DFT results

Compound, System, Method, Remark, "E_seg,min (bulk interstitial reference in CoAl, negative = bound) [eV]"
interstitial H segregated to the CoAl(110)/3C-SiC(111) interface with Si termination of the SiC, "0.90 nm² of interface per solute atom, surface cell ratio 8:11, relative rotation 12.4°, residual SiC strain 3.1% / -3.3%", RPBE, "not checked against measurements; an idealized interface, with no sites tried inside the SiC; the host has moments that may be an artifact; the interface was relaxed in a higher electronic state", -0.92